Calculated properties

* slab model of the orthorhombic Pca21 HfO2 (100) surface (free-standing, 6 cation layers), polar axis c, with 2 HF taken up on each face per 25 Å² cell: r2SCAN on r2SCAN+rVV10 geometries (remark: not checked against measurements; sensitive to the arrangement of H) absolute vacuum-level difference between the two surfaces 0.00 eV
* a free-standing (010) film of 6 cation layers cut from monoclinic (P21/c) ZrO2, with 2 × (O replaced by NH) on each face per 27 Å² cell: r2SCAN on r2SCAN+rVV10 geometries (remark: not checked against measurements; sensitive to the arrangement of H) absolute vacuum-level difference between the two surfaces 0.00 eV
* slab model of the orthorhombic Pca21 Hf0.5Zr0.5O2 (010) surface (free-standing, 6 cation layers), polar axis c, Hf and Zr in alternate planes, with 2 H2O taken up on each face per 27 Å² cell: PBEsol on r2SCAN+rVV10 geometries (remark: not checked against measurements; sensitive to the arrangement of H) absolute vacuum-level difference between the two surfaces 0.00 eV
* unsupported ultrathin film of alpha-phase Al2O3 (corundum, R-3c) consisting of 6 cation layers parallel to (11-20), indexed on a 4.8 × 4.8 × 13.0 Å cell, with 2 H2O taken up on each face per 36 Å² cell: r2SCAN+rVV10 (remark: not checked against measurements; sensitive to the arrangement of H) absolute vacuum-level difference between the two surfaces 0.00 eV, change in ionization potential relative to the bare film (from the bulk VBM, averaged over both surfaces) -2.33 eV
* free-standing (101)-cut membrane of rutile-structured TiO2 (P42/mnm) comprising 6 cationic layers, 2×1 cell, with 1 NH3 taken up on each face per 50 Å² cell: PBEsol on r2SCAN+rVV10 geometries (remark: not checked against measurements; sensitive to the arrangement of H) absolute vacuum-level difference between the two surfaces 0.00 eV
* a free-standing (100) film of 8 cation layers cut from rock salt (Fm-3m) MgO, 2×2 cell, with 2 HF taken up on each face per 35 Å² cell: PBEsol on r2SCAN+rVV10 geometries (remark: not checked against measurements; sensitive to the arrangement of H) absolute vacuum-level difference between the two surfaces 0.00 eV
* (-201)-oriented freestanding β-Ga2O3 (C2/m) film 6 cation layers thick, indexed on a 12.2 × 3.0 × 5.8 Å cell, 2×1 cell, with 2 HF taken up on each face per 45 Å² cell: r2SCAN+rVV10 (remark: not checked against measurements; sensitive to the arrangement of H) absolute vacuum-level difference between the two surfaces 0.00 eV, change in ionization potential relative to the bare film (from the bulk VBM, averaged over both surfaces) -1.24 eV